First-principles data

HSE06 hybrid DFT predicts that O_i near the a-HfO₂/a-Al₂O₃ interface (3.2 Å into the amorphous HfO2 from interface 2, bonded to 1 Al + 1 Hf + 1 O at charge +2, bonded to 1 Al + 2 Hf at charge -2) (remark: one site in one model; its depth differs with its charge) has a net spin moment (charge state -2) of 0.00 μB, a length of the O atom's shortest bond, to Al (charge state -2) of 1.930 Å and an intrinsic atomic orbital (IAO) charge of the O atom (charge state -2) of -0.79 e.